Calculated properties

the aqueous cleavage of the Si-N bond of SiF3-NHBH2 (a cluster model of SiBN) by OH⁻, 3 further explicit waters, etchant at 1 mol/L, associative path | r2SCAN-D4/SMD//B3LYP-D4 (remark: this method missed its lab check; the change with temperature is unreliable; ωB97M-V's Si-N barriers are far below those from measured etch rates) | log10(k_Eyring/s⁻¹) per bond at 80 °C with 1 mol/L etchant: 0.3
aqueous Ga(OH)2(H2O)-SbH2 + HF reaction (Ga–Sb cleavage, GaSb cluster model), 3 additional explicit waters, etchant concentration 1 mol/L, via initial coordination of the entering group to the metal | ωB97M-V/SMD//B3LYP-D4 (remark: this method missed its lab check; the change with temperature is unreliable; the metal has fewer neighbors than in many solids, so may react far more easily than its film; the metal may hold too few waters; ωB97M-V's barriers on metals are below measured ones) | log10(k_Eyring/s⁻¹) per bond at 80 °C with 1 mol/L etchant: -3.0
aqueous H2O2 oxidation, with NH3 participating, of the Ge–Si bond in a cluster mimicking SiGe (Ge(OH)3-SiH3), microsolvated by 3 additional waters, 1 M etchant with its components preassociated, oxidation via a stepwise route | PBE0-D3(BJ)/SMD//B3LYP-D4 (remark: this method missed its lab check; the change with temperature is unreliable; ωB97M-V's barriers for Ge and SiGe are far above those from measured etch rates) | log10(k_Eyring/s⁻¹) per bond at 80 °C with 1 mol/L pre-associated etchant: 4.9
aqueous cleavage of the Si-O bond of Si(OH)3-OC(O)CH3 (a cluster model of deposited SiO2) by HF with H3O⁺, reactants plus 3 explicit H2O, preformed etchant complex conc. 1 M, associative mechanism | LC-ωPBE-D3(BJ)/SMD//B3LYP-D4 (remark: this method missed its lab check; the change with temperature is unreliable) | log10(k_Eyring/s⁻¹) per bond at 80 °C with 1 mol/L pre-associated etchant: 3.5
W-O bond-breaking step in wet etching of WO3 (modeled by the WO2(OH)-OWO2OH cluster) by liquid water, hydrolytic cleavage in neat water with 4 additional explicit waters | LC-ωPBE-D3(BJ)/SMD//B3LYP-D4 (remark: this method missed its lab check; the change with temperature is unreliable; the metal has fewer neighbors than in many solids, so may react far more easily than its film; the metal may hold too few waters; ωB97M-V's barriers on metals are below measured ones; forms with a further bridge, which can be much lower, were left out) | per-bond log10 TST rate (rate in s⁻¹) in water alone at T = 80 °C: 6.4 | per-bond log10 TST rate (rate in s⁻¹) in water alone at T = 160 °C: 7.6
Si–N bond-breaking reaction between H2F3⁻ and a cluster mimicking silicon nitride (Si(NHSiH3)F2-NHSiH3) under aqueous conditions, 3 added explicit waters, c(etchant) = 1 mol/L, along the associative path | ωB97M-V/C-PCM//B3LYP-D4 (remark: this method missed its lab check; the change with temperature is unreliable; rough, as its top isn't a saddle; ωB97M-V's Si-N barriers are far below those from measured etch rates) | log10(k_Eyring/s⁻¹) per bond at 80 °C with 1 mol/L etchant: 3.3
Ga-N bond breaking by HF2⁻(aq) in GaN modeled as a Ga(OH)2(H2O)-NHGa(OH)2(H2O) cluster, 3 additional explicit waters, etchant concentration 1 mol/L, via initial coordination of the entering group to the metal | PBE0-D3(BJ)/SMD//B3LYP-D4 (remark: this method missed its lab check; the change with temperature is unreliable; the metal has fewer neighbors than in many solids, so may react far more easily than its film; the metal may hold too few waters; ωB97M-V's barriers on metals are below measured ones; forms with a further bridge, which can be much lower, were left out) | log10(k_Eyring/s⁻¹) per bond at 80 °C with 1 mol/L etchant: 5.4
Ge-Ge bond cleavage by HF in the germanium cluster model GeH2(GeH3)-GeH3 in water, no additional explicit waters, 1 M etchant, direct pathway without adduct formation | LC-ωPBE-D3(BJ)/SMD//B3LYP-D4 (remark: this method missed its lab check; the change with temperature is unreliable; ωB97M-V's barriers for Ge and SiGe are far above those from measured etch rates) | log10(k_Eyring/s⁻¹) per bond at 80 °C with 1 mol/L etchant: -16.9
reaction of YF2(H2O)–OY(OH)2(H2O) (model compound for Y2O3) with HF and the H3O⁺ ion that cleaves the Y–O linkage in water, 3 additional explicit water molecules, 1 M preassociated etchant, incoming ligand binds to the metal first | ωB97M-V/SMD//B3LYP-D4 (remark: this method missed its lab check; the change with temperature is unreliable; the metal has fewer neighbors than in many solids, so may react far more easily than its film; the metal may hold too few waters; ωB97M-V's barriers on metals are below measured ones; forms with a further bridge, which can be much lower, were left out) | log10(k_Eyring/s⁻¹) per bond at 80 °C with 1 mol/L pre-associated etchant: 5.9
aqueous cleavage of the Zn-O bond of Zn(OH)(H2O)2-OZn(OH)(H2O)2 (a cluster model of an oxide of In, Ga, Zn or Sn, such as IGZO or ITO) by NH2OH (by its O), 3 additional explicit waters, etchant concentration 1 mol/L, via initial coordination of the entering group to the metal | LC-ωPBE-D3(BJ)/SMD//B3LYP-D4 (remark: this method missed its lab check; the change with temperature is unreliable; the metal has fewer neighbors than in many solids, so may react far more easily than its film; the metal may hold too few waters; ωB97M-V's barriers on metals are below measured ones; forms with a further bridge, which can be much lower, were left out) | log10(k_Eyring/s⁻¹) per bond at 80 °C with 1 mol/L etchant: 7.7
the aqueous cleavage of the Si-O bond of Si(OH)F2-OSiH3 (a cluster model of SiO2) by HF, 2 further explicit waters, etchant at 1 mol/L, associative path | r2SCAN-D4/SMD//B3LYP-D4 (remark: this method missed its lab check; the change with temperature is unreliable) | log10(k_Eyring/s⁻¹) per bond at 80 °C with 1 mol/L etchant: 7.1
Zn–O scission by HF2⁻(aq) in a cluster model of In, Ga, Zn or Sn oxide such as IGZO or ITO (Zn(OH)(H2O)2–OGa(OH)2(H2O)), 3 additional explicit waters, etchant concentration 1 mol/L, via initial coordination of the entering group to the metal | LC-ωPBE-D3(BJ)/SMD//B3LYP-D4 (remark: this method missed its lab check; the change with temperature is unreliable; another path, with a much lower barrier, may be taken instead; rough, as its top isn't a saddle; the metal has fewer neighbors than in many solids, so may react far more easily than its film; the metal may hold too few waters; ωB97M-V's barriers on metals are below measured ones; forms with a further bridge, which can be much lower, were left out) | log10(k_Eyring/s⁻¹) per bond at 80 °C with 1 mol/L etchant: 9.3